First-principles data

Calculations on Cl5 Ni1 Tl2 [No. 107] with PBEsol+DMFT yield a highest long-lived on-site d-electron moment in the paramagnetic (PM) phase of 1.023 μ_B and a largest instantaneous d-shell magnetic moment of 1.386 μ_B.
Calculations on Ba4 O7 Ru2 S1 [No. 12] with PBEsol+DMFT yield a highest long-lived on-site d-electron moment in the paramagnetic (PM) phase of 0.914 μ_B, a largest instantaneous d-shell magnetic moment of 1.761 μ_B and a quasi-particle mass in units of the bare band mass of 1.916.
With PBEsol+DMFT, we obtain for Pt3 V1 Zn2 [No. 123] a highest long-lived on-site d-electron moment in the paramagnetic (PM) phase of 0.429 μ_B, a largest instantaneous d-shell magnetic moment of 1.964 μ_B and a quasi-particle mass in units of the bare band mass of 1.261.
With PBEsol+DMFT, we obtain for Bi1 In1 Pd4 Sb2 [No. 8] (Cm atomic arrangement) a highest long-lived on-site d-electron moment in the paramagnetic (PM) phase of 0.019 μ_B, a largest instantaneous d-shell magnetic moment of 0.715 μ_B and a quasi-particle mass in units of the bare band mass of 1.014.
Calculations on Ta2CrRu [P4/mmm] with PBEsol+DMFT yield a highest long-lived on-site d-electron moment in the paramagnetic (PM) phase of 0.104 μ_B, a largest instantaneous d-shell magnetic moment of 1.778 μ_B and a quasi-particle mass in units of the bare band mass of 1.113.
With PBEsol+DMFT, we obtain for Co1 Fe5 [No. 38] a highest long-lived on-site d-electron moment in the paramagnetic (PM) phase of 0.505 μ_B, a largest instantaneous d-shell magnetic moment of 1.907 μ_B and a quasi-particle mass in units of the bare band mass of 1.599.
Calculations on L12 NbAl3 with PBEsol+DMFT yield a highest long-lived on-site d-electron moment in the paramagnetic (PM) phase of 0.097 μ_B, a largest instantaneous d-shell magnetic moment of 1.704 μ_B and a quasi-particle mass in units of the bare band mass of 1.069.
Calculations on Au5 Bi2 Co1 Ga2 [No. 156] with PBEsol+DMFT yield a highest long-lived on-site d-electron moment in the paramagnetic (PM) phase of 0.315 μ_B, a largest instantaneous d-shell magnetic moment of 1.382 μ_B and a quasi-particle mass in units of the bare band mass of 1.233.